r2SCAN meta-GGA run on Fe3CoGa (R-3m, No. 166) finished: bulk modulus B = 168 GPa